Simulation summary

Calculations on ordered Hf0.5Ti0.5S0.5Se1.5 (space group P3m1) (at 1.5 GPa) with r2SCAN+rVV10 yield a DOS near E_F (about ±0.2 eV) of 0.111 states/eV per atom.
With OFR2, we obtain for ScCoC2 (scandium cobalt carbide) (space group Amm2) a DOS near E_F (about ±0.2 eV) of 0.395 states/eV per atom and a mean magnitude of the group velocity on the Fermi surface of 2.697 10⁵ m/s.
With mBEEF, we obtain for RuRh2Ag (space group P4/mmm) a DOS near E_F (about ±0.2 eV) of 0.849 states/eV per atom and a mean magnitude of the group velocity on the Fermi surface of 4.862 10⁵ m/s.
With vdW-DF3-opt2, we obtain for Si3GeSn2 (space group P3m1) (-1.5% biaxial strain in the (0001) plane) a DOS near E_F (about ±0.2 eV) of 0.028 states/eV per atom, an E_strain of 5.435 meV/atom and a direction-averaged in-plane stress σ_ip (positive for tension) of -2.226 GPa.
With PBEsol, we obtain for intermetallic NbFe2 (space group I4/mmm) a DOS near E_F (about ±0.2 eV) of 0.641 states/eV per atom, a mean magnitude of the group velocity on the Fermi surface of 4.229 10⁵ m/s, a spin polarisation of the electronic states near the Fermi level of -2.17 %, an isotropic shear modulus μ (Hill approximation) of 72.19 GPa, a VRH-averaged elastic modulus E of 194.1 GPa and a maximum local spin moment of 2.017 Bohr magnetons.
Calculations on Ba2Cd2In (space group Immm) with PBEsol yield a DOS near E_F (about ±0.2 eV) of 0.812 states/eV per atom, an isotropic shear modulus μ (Hill approximation) of 13.29 GPa, a VRH-averaged elastic modulus E of 34.52 GPa, an intraband plasma frequency ω_p (isotropic average) of 3.358 eV, an orientation-averaged ρλ product of 19.67 10⁻¹⁶ Ω m² and a Poisson's ratio (Hill) of 0.299.
With r²SCAN, we obtain for intermetallic MgRh2In (space group Fm-3m) a DOS near E_F (about ±0.2 eV) of 0.321 states/eV per atom, a mean magnitude of the group velocity on the Fermi surface of 7.227 10⁵ m/s, an intraband plasma frequency ω_p (isotropic average) of 5.588 eV and an orientation-averaged ρλ product of 12.57 10⁻¹⁶ Ω m².
Calculations on Hf3VCN2 (space group I4mm) with optB88-vdW yield a DOS near E_F (about ±0.2 eV) of 0.496 states/eV per atom.
Calculations on LuIr (space group P63/mmc) (-2.4% uniaxial strain along [0001]) with r²SCAN yield a DOS near E_F (about ±0.2 eV) of 0.945 states/eV per atom, a mean magnitude of the group velocity on the Fermi surface of 3.914 10⁵ m/s and a uniaxial stress (tension positive) of -2.284 GPa.
With r²SCAN, we obtain for SrScPt2Ga2 (space group P-3m1) a DOS near E_F (about ±0.2 eV) of 0.543 states/eV per atom, an intraband plasma frequency ω_p (isotropic average) of 4.791 eV, an intraband plasma frequency ω_p (E ∥ ab) of 5.545 eV, a c-axis Drude plasma frequency of 2.715 eV, an orientation-averaged ρλ product of 13.69 10⁻¹⁶ Ω m² and a basal-plane ρλ of 10.64 10⁻¹⁶ Ω m².
With r2SCAN+SOC, we obtain for intermetallic Pd5Sn (space group C2/m) (+1.5% biaxial strain parallel to (010)) a DOS near E_F (about ±0.2 eV) of 0.636 states/eV per atom.
With OFR2, we obtain for As2C2HfW3 (space group P3m1) a DOS near E_F (about ±0.2 eV) of 0.462 states/eV per atom.
Calculations on Li5Se (lithium selenide) (space group P-62m) with HSE06 yield a DOS near E_F (about ±0.2 eV) of 0.319 states/eV per atom.
With HISS, we obtain for Cl4OOsTl (space group C2/m) (+1% biaxial strain parallel to (100)) a DOS near E_F (about ±0.2 eV) of 0.271 states/eV per atom.
With r²SCAN, we obtain for intermetallic TaIr2Cu (space group P4/mmm) a DOS near E_F (about ±0.2 eV) of 0.175 states/eV per atom, a mean magnitude of the group velocity on the Fermi surface of 6.006 10⁵ m/s, an intraband plasma frequency ω_p (isotropic average) of 3.612 eV, an intraband plasma frequency ω_p (E ∥ ab) of 3.719 eV, a c-axis Drude plasma frequency of 3.390 eV and an orientation-averaged ρλ product of 26.57 10⁻¹⁶ Ω m².
Calculations on vanadium monohydride (VH) (space group Cccm) with PBEsol yield a DOS near E_F (about ±0.2 eV) of 0.339 states/eV per atom, a mean magnitude of the group velocity on the Fermi surface of 4.204 10⁵ m/s, an isotropic shear modulus μ (Hill approximation) of 68.11 GPa, a VRH-averaged elastic modulus E of 183.3 GPa, a Poisson's ratio (Hill) of 0.346 and a v_L (polycrystal) of 7.189 km/s.
Calculations on intermetallic VIrCo (space group P63/mmc) (+0.75% biaxial strain parallel to (0001)) with HSE06 yield a DOS near E_F (about ±0.2 eV) of 0.433 states/eV per atom, an E_strain of 2.671 meV/atom and a direction-averaged in-plane stress σ_ip (positive for tension) of 4.925 GPa.
With LDA, we obtain for intermetallic Sr2Ag3In (space group Cm) (at 2 GPa) a DOS near E_F (about ±0.2 eV) of 0.588 states/eV per atom.
Calculations on Ag3Sn (space group P63/mmc) with PBEsol yield a DOS near E_F (about ±0.2 eV) of 0.267 states/eV per atom.
With HSEsol+SOC, we obtain for V4MoC4 (vanadium molybdenum carbide) (space group I4/m) a DOS near E_F (about ±0.2 eV) of 0.340 states/eV per atom.
With r²SCAN, we obtain for Sr2IrRuFe2Si4 (space group C222) a DOS near E_F (about ±0.2 eV) of 0.443 states/eV per atom, a spin polarisation of the electronic states near the Fermi level of -27.12 % and a maximum local spin moment of 1.787 Bohr magnetons.
With r²SCAN, we obtain for indium metal (In) (space group Pm-3n) a DOS near E_F (about ±0.2 eV) of 0.457 states/eV per atom.
With rev-vdW-DF2, we obtain for Hf2Ge (hafnium germanide) (space group I4/mcm) (+4.5% [100] uniaxial strain, lateral dimensions fixed) (remark: doubtful) a DOS near E_F (about ±0.2 eV) of 0.375 states/eV per atom.
Calculations on TaNi6Sn (space group P4/mmm) with LDA yield a DOS near E_F (about ±0.2 eV) of 0.584 states/eV per atom.